formula; symmetry; case; theory; remark; result
Ba4GeP; P4/mmm; -; WC; doubtful: it includes the strain energy of another functional's geometry; ΔHf -0.7 eV per atom
Cd2ZnHgS4; Pm; 1 + 1 superlattice; r2SCAN meta-GGA; -; electron band mass 0.12 mₑ
CrFeSi₂; Fm3̄m; -; MS-PBEl; doubtful: it includes the strain energy of another functional's geometry; ΔHf -0.1 eV per atom
ordered ZrSnS₂.₅SeTe₀.₅; P3m1; m/n superlattice, m = 4, n = 4; rev-vdW-DF2; -; ΔHf -0.9 eV per atom
RuNiAu₂; P4mm; -; PET-OMat-S (machine-learned potential); -; ΔHf 0.2 eV per atom
PbSnSe₂; -; two-dimensional (2D) nanosheet, bilayer, 0° twist, Pb atop Sn; HSE06 hybrid DFT; -; average DOS within approximately ±0.2 eV of the Fermi level 0.248 states/eV per atom
Hf2Zr2MnFe3; P4mm; 2 + 2 superlattice; HSE06 hybrid DFT; doubtful; ΔHf 0.2 eV per atom
Mo3MnInSnC2; P3m1; 1 + 1 superlattice; r2SCAN meta-GGA; -; "average DOS within approximately ±0.4 eV of the Fermi level 0.581 states/eV per atom; spin polarisation near the Fermi level -20.94 %; maximum local spin moment 2.114 μ_B"
LaCuAu₂; Cmcm; -; r²SCAN+SOC; -; average DOS within approximately ±0.4 eV of the Fermi level 0.461 states/eV per atom
Na2SrCaSb2; P-4m2; 2 + 2 superlattice; DFT (PBEsol); -; ΔHf -0.8 eV per atom
ordered CaPd₂Sn₀.₅Ge₀.₅Si; P4mm; m/n superlattice, m = 2, n = 2; r2SCAN meta-GGA; -; "theoretical density 6.600 g/cm3; average nearest-neighbor distance ⟨dNN⟩ 2.610 Å; unit-cell edge length a 4.308 Å; c lattice constant 20.43 Å; average distance d_avg from Ge to the 5 nearest atoms 2.516 Å; average distance d_avg from Sn to the 5 nearest atoms 2.659 Å"
Ir2In3; P-3m1; -; PET-OMAD-S (machine-learned potential); -; "G_VRH 51.57 GPa; Young's modulus E in the Hill approximation 137.9 GPa; c11 207.8 GPa; c12 114.6 GPa; c13 92.65 GPa; c33 254.9 GPa"